According to r2SCAN+rVV10, the reaction Si-O + HBr → Si-Br + H-O of one molecule with one Si-O bond in amorphous carbon-doped silicon oxide (SiCOH) with a methyl/Si molar ratio of two thirds (represented by Si27C18O45H54) (host alone without the guest molecule, one representative 1.62 Å bond in a 139° Si–O–Si linkage, with 4 O ligands on the Si to be attacked and 2 Si on the leaving O) (remark: the glass is a bond-switching model) has a q_Bader(attacked Si) of 3.26 e and a Bader effective charge of the departing O atom of -1.65 e.

At the r2SCAN+rVV10 level, the reaction Si-O + NH3 → Si-NH2 + H-O of one molecule with one Si-O bond in amorphous SiOₓ with x = 1.75 (modelled as Si40O70) (at one 1.63 Å bond picked for a low transition state, with the attacked Si bonded to 4 O, and the leaving O to 2 Si at an angle of 140° to the bond, in the product) (remark: the glass is a bond-switching model) shows a q_Bader(attacked Si) of 3.23 e, a Bader effective charge of the departing O atom of -1.46 e, a QTAIM charge of the molecule's N atom of -1.66 e and a Bader charge of the transferred hydrogen of 0.66 e.

According to r2SCAN+rVV10, the reaction Si-O + HF → Si-F + H-O of one molecule with one Si-O bond in amorphous MgSiO3 (at one 1.62 Å bond picked for a low product, with the attacked Si bonded to 4 O, and the leaving O to 1 Si and 2 Mg at angles of 91° and 170° to the bond, in the product) (remark: a learned potential made the glass; other bonds change too; the molecule splits at another bond first) has a q_Bader(attacked Si) of 3.21 e, a Bader effective charge of the departing O atom of -1.42 e, a QTAIM charge of the molecule's F atom of -0.91 e and a Bader charge of the transferred hydrogen of 0.61 e.

According to r2SCAN+rVV10, the reaction Si-H + HBr → Si-Br + H2 of one molecule with one Si-H bond in hydrogenated amorphous silicon nitride (a-SiN:H, 20 at.% H, Si44N62H26 supercell) (at one 1.48 Å bond picked for a low product, with the attacked Si bonded to 1 H and 3 N, and the leaving H to 1 Si, at the transition state) (remark: the glass is a bond-switching model) has a q_Bader(attacked Si) of 2.96 e, a Bader effective charge of the departing H atom of -0.34 e, a QTAIM charge of the molecule's Br atom of -0.60 e and a Bader charge of the transferred hydrogen of 0.18 e.

At the r2SCAN+rVV10 level, the reaction Si-N + HF → Si-F + H-N of one molecule with one Si-N bond in amorphous SiCN:H with a hydrogen content of 21 at.% (simulation cell Si46N32C26H28) (at one 1.73 Å bond picked as typical, with the attacked Si bonded to 2 N and 2 C, and the leaving N to 3 Si at angles of 121° and 122° to the bond, with the molecule beside it, before it reacts) (remark: the glass is a bond-switching model) shows a q_Bader(attacked Si) of 2.95 e, a Bader effective charge of the departing N atom of -2.30 e, a QTAIM charge of the molecule's F atom of -0.80 e and a Bader charge of the transferred hydrogen of 0.66 e.

According to r2SCAN+rVV10, the reaction Si-F + NH3 → Si-NH2 + HF of one molecule with one Si-F bond in fluorosilicate glass (SiOF) with 7 atomic percent fluorine (model composition Si36F8O68) (at one 1.58 Å bond picked for a low transition state, with the attacked Si bonded to F at 1.58, O at 1.60, O at 1.61 and O at 1.62 Å, and the leaving F to Si at 1.58 Å, the 2nd of 2 such, before the molecule comes) (remark: the glass is a bond-switching model) has a q_Bader(attacked Si) of 3.28 e and a Bader effective charge of the departing F atom of -0.84 e.

At the r2SCAN+rVV10 level, the reaction Si-N + H2 → Si-H + H-N of one molecule with one Si-N bond in SiBCN glass (H atomic fraction 8%, model stoichiometry Si28B24N54C8H10) (at one 1.86 Å bond picked for a low transition state, with the attacked Si bonded to 3 N and 1 C, and the leaving N to 3 Si at angles of 107° and 119° to the bond, with the molecule beside it, before it reacts) (remark: the glass is a bond-switching model) shows a q_Bader(attacked Si) of 2.90 e, a Bader effective charge of the departing N atom of -2.25 e, a partial charge (Bader) on the attacking H of the molecule of -0.02 e and a Bader charge of the transferred hydrogen of 0.02 e.

According to r2SCAN+rVV10, the reaction Si-O + H2O → Si-OH + H-O of one molecule with one Si-O bond in Si42C10O64 model of amorphous silicon oxycarbide containing 9 at.% carbon and no hydrogen (after reaction at a typical 1.61 Å bond between the Si under attack (4 O neighbors) and the leaving O (2 Si neighbors, bond angle 129°)) (remark: the glass is a bond-switching model; the attacked bond doesn't fully break) has a q_Bader(attacked Si) of 3.27 e, a Bader effective charge of the departing O atom of -1.53 e, a QTAIM charge of the molecule's O atom of -1.45 e and a Bader charge of the transferred hydrogen of 0.69 e.

According to r2SCAN+rVV10, the reaction Si-O + HCl → Si-Cl + H-O of one molecule with one Si-O bond in organosilicate glass (SiCOH) with one methyl group to three Si (modelled as Si30C10O55H30) (at one 1.62 Å bond picked for a low transition state, with the attacked Si bonded to 4 O, and the leaving O to 2 Si at an angle of 122° to the bond, in the product) (remark: the glass is a bond-switching model) has a q_Bader(attacked Si) of 3.18 e, a Bader effective charge of the departing O atom of -1.45 e, a QTAIM charge of the molecule's Cl atom of -0.75 e and a Bader charge of the transferred hydrogen of 0.64 e.

At the r2SCAN+rVV10 level, the reaction Si-CH3 + HBr → Si-Br + CH4 of one molecule with one Si-CH3 bond in amorphous SiCN:H with a hydrogen content of 39 at.% (simulation cell Si36N22C28H54) (at the TS, single site selected for low ETS, initial d(Si–C) = 1.88 Å, attacked Si bonded to 1 N + 3 C, leaving C to 3 H + 1 Si at θ = 106°, 112°, 116° from this bond) (remark: the glass is a bond-switching model) shows a q_Bader(attacked Si) of 2.81 e, a Bader effective charge of the departing C atom of -0.70 e, a QTAIM charge of the molecule's Br atom of -0.61 e and a Bader charge of the transferred hydrogen of 0.28 e.

According to r2SCAN+rVV10, the reaction Si-O + HF → Si-F + H-O of one molecule with one Si-O bond in P-doped silica glass (PSG, atomic P/Si = 1/8, Si32P4O74 supercell) (at one 1.63 Å bond picked for a low product, with the attacked Si bonded to 4 O, and the leaving O to 2 Si at an angle of 156° to the bond, at the transition state) (remark: the glass is a bond-switching model) has a q_Bader(attacked Si) of 3.26 e, a Bader effective charge of the departing O atom of -1.56 e, a QTAIM charge of the molecule's F atom of -0.81 e and a Bader charge of the transferred hydrogen of 0.68 e.

According to r2SCAN+rVV10, the reaction Si-H + HF → Si-F + H2 of one molecule with one Si-H bond in a-SiC:H (42 at.% H, Si40C44H60) (at one 1.51 Å bond picked as typical, with the attacked Si bonded to 1 H and 3 C, and the leaving H to 1 Si, in the product) (remark: the glass is a bond-switching model) has a q_Bader(attacked Si) of 2.90 e and a QTAIM charge of the molecule's F atom of -0.88 e.

According to r2SCAN+rVV10, the reaction Si-O + H2O → Si-OH + H-O of one molecule with one Si-O bond in normal-density amorphous SiO2 generated by bond switching (after reaction at a typical 1.61 Å bond between the Si under attack (4 O neighbors) and the leaving O (2 Si neighbors, bond angle 166°)) (remark: the glass is a bond-switching model; other bonds change too; the attacked bond doesn't fully break) has a q_Bader(attacked Si) of 3.28 e, a Bader effective charge of the departing O atom of -1.47 e, a QTAIM charge of the molecule's O atom of -1.48 e and a Bader charge of the transferred hydrogen of 0.66 e.

At the r2SCAN+rVV10 level, the reaction Si-O + NH3 → Si-NH2 + H-O of one molecule with one Si-O bond in Si22C22O33H66 supercell representing low-k OSG (SiCOH) with one terminal methyl per Si (at one 1.65 Å bond picked for a low transition state and for a low product, with the attacked Si bonded to 3 O and 1 C, and the leaving O to 2 Si at an angle of 128° to the bond, with the molecule beside it, before it reacts) (remark: the glass is a bond-switching model) shows a q_Bader(attacked Si) of 3.14 e, a Bader effective charge of the departing O atom of -1.64 e, a QTAIM charge of the molecule's N atom of -1.18 e and a Bader charge of the transferred hydrogen of 0.38 e.

At the r2SCAN+rVV10 level, the reaction Si-C + NH3 → Si-NH2 + H-C of one molecule with one Si-C bond in SiOCN glass (H atomic fraction 11%, model stoichiometry Si40O40N18C10H14) (at one 1.89 Å bond picked for a low transition state, with the attacked Si bonded to 2 O, 1 N and 1 C, and the leaving C to 2 H and 2 Si at angles of 101°, 111° and 118° to the bond, in the product) (remark: the glass is a bond-switching model) shows a q_Bader(attacked Si) of 3.18 e, a Bader effective charge of the departing C atom of -0.74 e, a QTAIM charge of the molecule's N atom of -1.62 e and a Bader charge of the transferred hydrogen of 0.05 e.

According to r2SCAN+rVV10, the reaction Si-O + HBr → Si-Br + H-O of one molecule with one Si-O bond in OSG network (SiCOH) of composition Si32C16O48H32 whose bridging units are 25% CH2 (transition state of the attack on Si with 3 O and 1 C neighbours, at one 1.64 Å bond chosen for a low-lying TS, the departing O joined to 2 Si at 135° to the bond) (remark: the glass is a bond-switching model) has a q_Bader(attacked Si) of 2.94 e, a Bader effective charge of the departing O atom of -1.48 e, a QTAIM charge of the molecule's Br atom of -0.66 e and a Bader charge of the transferred hydrogen of 0.66 e.